Calculated properties

- Ba5Au2O8 in I4/mmm, neutral O interstitial, 30-atom cell, from the pure elements: MACE-MPA-0 (machine-learned potential) defect formation enthalpy ΔH_f 0.0 eV
- stannite Cu2ZnGeS4 in I-42m, W substituting for Ge, 1 in 4: HSEsol (remark: doubtful: differences from other cells or methods may come from unequal k-meshes, smearings or other settings) largest on-site spin moment 1.366 μB
- Be2Cd2Zn3S7 in Cm, no. 8, substitutional Cu on the Cd site (CuCd) (site 2 of 2), 1 in every 6 substituted: r²SCAN net spin magnetic moment per cell 1 μB, largest on-site spin moment 0.398 μB
- Sb2STe2, two-dimensional crystal: GGA-PBEsol (remark: doubtful) EA 4.6 eV
- (110)-oriented MnP-type PdSn surface, 5.0 Å slab: r²SCAN surface formation energy 1.0 J/m2
- nickel aluminate in I41/amd, no. 141, substitutional Ta on the Ni site (TaNi), 1 in every 4 substituted: r²SCAN (remark: doubtful: the run may have ended in a false, metastable or unconverged electronic or spin state) energy of substitution -1.2 eV
- Ca2Au3Zn4Al in P-4m2, neutral Al-on-Au antisite (5-fold site), 30-atom cell, from the pure elements: r²SCAN defect formation enthalpy ΔH_f 1.1 eV
- Ta2RuCoSi2 in R-3m: r²SCAN mean atomic volume 16 Å³ per atom